{"formula": "orthorhombic CrO2Zn", "sg": "Cmmm", "xc": "PBEsol", "highest Γ-point phonon frequency of the simulation cell [1/cm]": 545.9}
{"formula": "orthorhombic Co3Cu6TiZr2", "sg": "Cmcm", "xc": "HSE06", "calculated energy band gap [eV]": 0.00}
{"formula": "trigonal Co8NbTaW2", "sg": "P3m1", "xc": "BEEF-vdW", "density of states within about 0.4 eV of the Fermi energy [states/eV per atom]": 1.587}
{"formula": "PbGe3Si14C2", "sg": "Pm", "case": "-1% biaxial strain in the (100) plane", "xc": "PBEsol", "average volume per atom [A^3/atom]": 19.1}
{"formula": "B2 CuZn", "xc": "LDA (VWN)", "calculated energy band gap [eV]": 0.00, "experiment": "band gap = 0 eV (metallic, no gap)"}
{"formula": "In3GaP3Sb", "sg": "Cm", "case": "+3% uniaxial strain along [010]", "xc": "r2SCAN", "longest P bond length in the first coordination shell [Å]": 2.638, "average transverse strain [%]": -0.814}
{"formula": "LaAgIn5", "sg": "P4/mmm", "case": "-2.25% biaxial strain in the (001) plane", "xc": "r2SCAN", "remark": "doubtful", "density of states within about 0.2 eV of the Fermi energy [states/eV per atom]": 0.399}
{"formula": "orthorhombic CaCuLuS3", "sg": "Cmcm", "case": "lattice fixed to that of CaScCuS3", "xc": "r2SCAN", "average nearest-neighbor distance [Å]": 2.441, "avg. NN distance at the Lu site (6 neighbors) [Å]": 2.659}
{"formula": "cubic AuW3", "sg": "Pm-3n", "xc": "HSE03", "average volume per atom [A^3/atom]": 15.9}
{"formula": "tetragonal BaMnSb", "sg": "P4/nmm", "xc": "PBEsol+DMFT", "remark": "not the ground state", "maximum dynamically screened moment of a d shell in the paramagnetic state [μ_B]": 3.647, "largest equal-time local magnetic moment of any d shell [μ_B]": 3.731}
{"formula": "TaRuNi4", "sg": "F-43m", "xc": "PBEsol+DMFT", "maximum dynamically screened moment of a d shell in the paramagnetic state [μ_B]": 0.269, "largest equal-time local magnetic moment of any d shell [μ_B]": 1.536, "quasi-particle mass in units of the bare band mass": 1.589}
{"formula": "trigonal Bi2Li2Th", "sg": "P-3m1", "case": "1 GPa", "xc": "PBEsol", "CBM effective mass [m₀]": 0.32}